Compound	Case	Functional	Result
the second intermediate in the aqueous oxidation of the Si-C bond of Si(OH)F2-CH2SiH3 (a cluster model of SiC or SiCO) by peracetic acid	3 further explicit waters, etchant at 1 mol/L, multistep oxidation; at this point: adduct	B3LYP-D4/C-PCM	silicon–carbon separation along the bond to the leaving group 1.888 Å
the second transition state in the aqueous cleavage of the Si-C bond of SiF3-CH2SiH3 (a cluster model of SiC or SiCO) by OH⁻ with N(CH3)4⁺	3 further explicit waters, etchant at 1 mol/L, its parts already together, associative path; at this point: Si-O forms, Si-C breaks and H transfer	B3LYP-D4/C-PCM	silicon–carbon separation along the bond to the leaving group 2.267 Å; imag. freq. (abs. value) 1404 1/cm; forming Si–O bond distance 1.860 Å; ∠(forming bond, bond to LG) 76 deg
intermediate in the aqueous oxidation of the Si-C bond of Si(OH)F2-CH2SiH3 (a cluster model of SiC or SiCO) by HO2⁻	3 further explicit waters, etchant at 1 mol/L, multistep oxidation; at this point: adduct	B3LYP-D4/C-PCM	silicon–carbon separation along the bond to the leaving group 1.883 Å
transition state of the gas-phase ligand exchange Ni(CH2CHCH2)Cp + SiH2I2 → NiCpI + SiH2ICH2CHCH2	reaction step 2 of 2 on the singlet potential energy surface	ωB97X-D3(BJ)	Si-C bond distance (bond that forms during the reaction) 2.23 Å; Si-C Mayer bond order (bond formed by the reaction) 0.46